| formula | symmetry | method | remark | formation energy [eV per atom] |
|---|---|---|---|---|
| RbBaSb | P63/mmc | GAM | - | -0.48 |
| Co2NiAl3 | P4/mmm | AM05 | - | -0.64 |
| CaLa$_7$Zn$_2$ | Amm2 | r²SCAN | - | -0.10 |
| NiY$_2$Zn | Amm2 | PBEsol | - | -0.35 |
| C$_2$Hf$_2$In$_2$TiV$_3$ | Fmmm | SevenNet-0 (machine-learned potential) | - | -0.40 |
| K3Ta2BiO9 | P-3m1 | HSE06 | - | -2.17 |
| AsScSeTe$_2$ | R$\bar{3}$m | SevenNet-l3i5 (machine-learned potential) | doubtful: it includes the strain energy of another functional's geometry | -0.69 |
| HgS$_2$Sn | R3m | r²SCAN | - | -0.24 |
| PdSbSr | P6$_3$/mmc | r²SCAN+rVV10 | - | -1.00 |
| Ta2TiMo9 | Immm | r²SCAN+SOC | - | -0.12 |
| PtScSn | F$\bar{4}$3m | r²SCAN | - | -1.12 |
| TaNb2W3 | P4/mmm | PBEsol | - | -0.06 |
| Cl$_6$KPb$_2$Tl | R3 | mBEEF | doubtful: it includes the strain energy of another functional's geometry | -1.49 |
| Fr$_2$I$_6$KLa | Fm$\bar{3}$m | r²SCAN | - | -1.89 |
| C$_3$MoTa$_2$V | R3m | LDA | doubtful: it includes the strain energy of another functional's geometry | -0.45 |
| Cd$_2$Ga$_2$O$_5$ | R3m | vdW-DF-cx | doubtful: it includes the strain energy of another functional's geometry | -1.47 |
| Ga$_2$GeLi | P4/mmm | HSE06 | doubtful: it includes the strain energy of another functional's geometry | -0.09 |
| InOY$_3$ | Pm$\bar{3}$m | r²SCAN | - | -1.61 |
| Nb$_2$O$_7$Sr$_2$ | C2/m | vdW-DF-cx | doubtful: it includes the strain energy of another functional's geometry | -3.16 |
| BiKNaRb | F$\bar{4}$3m | PBEsol | - | -0.37 |
| CsH$_2$IS | Pmma | PBEsol | - | -0.79 |
| Zr2MoS6 | C2/m | rVV10 | - | -1.30 |
| InTe$_2$Y | Amm2 | MS-PBEl | - | -0.98 |
| CSiTa$_2$ | Pmn2$_1$ | r²SCAN | - | -0.41 |
| Ag$_2$Br$_3$Cl$_2$Cs$_3$ | I4/mmm | r²SCAN+D4 | - | -1.57 |
| H$_3$PdRb | P6$_3$/mmc | HSE06 | - | -0.23 |
| WCo | P4/mmm | RPA@r²SCAN | - | 0.13 |
| BCo$_3$Ti | Pm$\bar{3}$m | PBEsol | - | -0.37 |
| AgS$_2$Y | P2/m | r²SCAN+D3(BJ) | doubtful: it includes the strain energy of another functional's geometry | -1.63 |
| SnPbC3Si3 | Pm | HSE06 | - | 0.63 |
| NaLiBe2P2 | P-3m1 | PBEsol | - | -0.50 |
| Ir$_4$MgY | F$\bar{4}$3m | rVV10 | - | -0.54 |